First-principles data

With optPBE-vdW, we obtain for Mg4Zr3TiO12 in P-1 a hole conductivity effective mass (directional harmonic mean) of 0.903 m_0. Calculations on a 2D sheet of monoclinic Sb$_{6}$S$_{4}$Te$_{5}$ in Cm (2 layers thick) with rVV10 yield a hole conductivity effective mass (directional harmonic mean) of 0.603 m_0. Calculations on monoclinic Li$_{2}$HgSnS$_{3}$Te in Cm with DFT-r2SCAN yield a hole conductivity effective mass (directional harmonic mean) of 0.918 m_0. With DFT (LDA), we obtain for a 2D sheet of hexagonal NiCl$_{2}$ in P6$_{3}$mc (3 layers thick) a hole conductivity effective mass (directional harmonic mean) of 0.808 m_0 and a maximum atom-resolved spin moment of 1.354 μB. Calculations on Mg3SeTe2 in Cc with BLYP (remark: doubtful) yield a hole conductivity effective mass (directional harmonic mean) of 0.579 m_0. Calculations on triclinic Ag$_{2}$ZnSiS$_{2}$Se$_{2}$ in P1 with DFT-HSE06 (remark: doubtful) yield a hole conductivity effective mass (directional harmonic mean) of 0.941 m_0. Calculations on Rb2TeO2F4 in C2/m with r2SCAN+D4 (remark: doubtful) yield a hole conductivity effective mass (directional harmonic mean) of 4.367 m_0. Calculations on tetragonal Cs$_{2}$CaCl$_{2}$I$_{2}$ in I4/mmm with DFT-PBEsol (remark: doubtful) yield a hole conductivity effective mass (directional harmonic mean) of 1.122 m_0.